Na4Cd2CS2 (space group P4/mmm) by GGA-PBE (remark: doubtful: the cell is unstable against strain in DFT) → C11 62.30 GPa, C12 41.44 GPa, C13 10.01 GPa, C33 39.41 GPa, C44 11.07 GPa
NaCl-type VH by AM05 (remark: doubtful: the cell is unstable against strain in DFT) → C11 212.7 GPa, C12 209.6 GPa, C44 -15.37 GPa
ordered Ti₀.₅Zr₀.₅C (space group No. 186) by PET-MAD-S 1.6 (machine-learned potential) → C11 211.7 GPa, C12 217.7 GPa, C13 89.43 GPa, C33 232.8 GPa, C44 93.42 GPa
Cu₂Br₃ (space group No. 167) by PET-OMat-S (machine-learned potential) → C11 39.08 GPa, C12 74.55 GPa, C13 33.93 GPa, C33 80.93 GPa, C44 -11.96 GPa
InBNSb (space group No. 156), on the lattice of InBNAs by MACE-MPA-0 (machine-learned potential) → C11 155.0 GPa, C12 117.5 GPa, C13 155.3 GPa, C33 311.7 GPa, C44 0.90 GPa
In₂AlN₂As (space group No. 156) by GGA-PBEsol (remark: doubtful: the cell is unstable against strain in DFT) → C11 158.2 GPa, C12 68.55 GPa, C13 28.84 GPa, C33 128.5 GPa, C44 -50.75 GPa
PbZnS2 (space group R-3m) by SevenNet-l3i5 (machine-learned potential) → C11 65.33 GPa, C12 80.09 GPa, C13 48.88 GPa, C33 116.6 GPa, C44 15.99 GPa
Ca₂TiGeP₄ (space group No. 82) by PET-OMAD-S (machine-learned potential) → C11 118.7 GPa, C12 64.65 GPa, C13 33.32 GPa, C33 31.72 GPa, C44 1.45 GPa
BiTaC₂ (space group No. 160) by DFT-LDA (remark: doubtful: the cell is unstable against strain in DFT) → C11 211.4 GPa, C12 90.26 GPa, C13 16.20 GPa, C33 45.22 GPa, C44 -12.40 GPa
Na₂LiFeF₆ (space group No. 164) by PBE+U → C11 48.02 GPa, C12 15.40 GPa, C13 13.30 GPa, C33 118.5 GPa, C44 -69.36 GPa, largest local spin magnetic moment μ_spin 4.270 Bohr magnetons
MoSi2C3 (space group P3m1) by SevenNet-l3i5 (machine-learned potential) → C11 338.6 GPa, C12 151.0 GPa, C13 144.5 GPa, C33 357.7 GPa, C44 -87.36 GPa
MgTiO3 (space group P4mm) by GGA-PBEsol (remark: doubtful: the cell is unstable against strain in DFT) → C11 174.7 GPa, C12 37.80 GPa, C13 47.35 GPa, C33 68.96 GPa, C44 -154.7 GPa
AgBiO2 (space group P4mm) by DFT-LDA (remark: doubtful: the cell is unstable against strain in DFT) → C11 84.81 GPa, C12 158.7 GPa, C13 51.85 GPa, C33 63.15 GPa, C44 13.57 GPa
VTiSi (space group F-43m) by GGA-PBEsol (remark: doubtful: the cell is unstable against strain in DFT) → C11 79.75 GPa, C12 113.1 GPa, C44 2.74 GPa
AlSb (space group No. 166), at 2 GPa by PET-OMAD-S (machine-learned potential) → C11 83.00 GPa, C12 70.05 GPa, C13 60.86 GPa, C33 96.32 GPa, C44 11.59 GPa
ordered In₀.₅Ga₀.₅S (space group No. 187), on the lattice of InGaSe2 by SevenNet-l3i5+D3(BJ) (machine-learned potential) → C11 58.33 GPa, C12 21.15 GPa, C13 -0.14 GPa, C33 -3.98 GPa, C44 5.33 GPa
ordered K₀.₅Li₀.₅O (space group No. 194) by MACE-MPA-0+D3(BJ) (machine-learned potential) → C11 44.67 GPa, C12 150.1 GPa, C13 14.88 GPa, C33 88.06 GPa, C44 23.80 GPa
PbNbO₃ (space group No. 87) by SevenNet-l3i5 (machine-learned potential) (remark: doubtful: it relaxed to a cell whose proportions differ from the given one's by over 8%) → C11 19.71 GPa, C12 16.89 GPa, C13 18.35 GPa, C33 96.67 GPa, C44 17.07 GPa
FeIrNi₂ (space group No. 225) by MACE-MPA-0 (machine-learned potential) → C11 159.1 GPa, C12 244.2 GPa, C44 110.6 GPa
InAl2B2N5 (space group R3m) by PET-OMat-S (machine-learned potential) → C11 219.7 GPa, C12 220.3 GPa, C13 99.94 GPa, C33 547.8 GPa, C44 90.34 GPa
bcc Fe (space group No. 229) by GGA-PBE → C11 262.1 GPa, C12 143.3 GPa, C44 93.30 GPa; vs measured: C11 237 GPa (bcc, 250 K), C12 146 GPa (α, 298 K), C44 116 GPa (α, 298 K)
B2 PtAl (space group Pm-3m) by MACE-MPA-0 (machine-learned potential) → C11 141.7 GPa, C12 204.6 GPa, C44 71.81 GPa
InBN₂ (space group No. 156) by PET-OMat-S (machine-learned potential) → C11 -106.7 GPa, C12 431.3 GPa, C13 101.2 GPa, C33 491.6 GPa, C44 40.66 GPa
Li₂MgSi₂O₆ (space group No. 148) by MACE-MPA-0 (machine-learned potential) → C11 107.8 GPa, C12 115.1 GPa, C13 -11.20 GPa, C33 89.10 GPa, C44 -3.20 GPa
InAl₄BN₆ (space group No. 156) by PET-OMat-S (machine-learned potential) → C11 -42.82 GPa, C12 477.2 GPa, C13 95.75 GPa, C33 404.3 GPa, C44 64.33 GPa
SbNbC₂ (space group No. 160) by PBE+D3(BJ) (remark: doubtful: the cell is unstable against strain in DFT) → C11 206.7 GPa, C12 80.13 GPa, C13 6.76 GPa, C33 45.76 GPa, C44 -14.30 GPa
ZnSnN₂ (space group No. 166) by DFT-LDA (remark: doubtful: the cell is unstable against strain in DFT) → C11 388.5 GPa, C12 118.2 GPa, C13 83.87 GPa, C33 355.4 GPa, C44 4.37 GPa
Cu₂ZnPbO₄ (space group No. 164) by SevenNet-l3i5 (machine-learned potential) → C11 72.81 GPa, C12 67.63 GPa, C13 65.97 GPa, C33 237.2 GPa, C44 9.18 GPa
Ge₃C (space group No. 164) by GFN1-xTB (tight binding) → C11 79.81 GPa, C12 42.40 GPa, C13 30.17 GPa, C33 163.9 GPa, C44 17.15 GPa
ZrMg (space group P4/mmm), on the lattice of PdMg by PET-OMAD-S (machine-learned potential) → C11 218.4 GPa, C12 165.9 GPa, C13 203.7 GPa, C33 183.2 GPa, C44 126.0 GPa
Sn₃TlN (space group No. 221) by GGA-PBE (remark: doubtful: the cell is unstable against strain in DFT) → C11 38.39 GPa, C12 59.87 GPa, C44 1.86 GPa
ordered AlTe₀.₅Se₀.₅ (space group No. 160) by PET-OMAD-S+D3(BJ) (machine-learned potential) → C11 75.47 GPa, C12 28.70 GPa, C13 17.63 GPa, C33 52.35 GPa, C44 0.78 GPa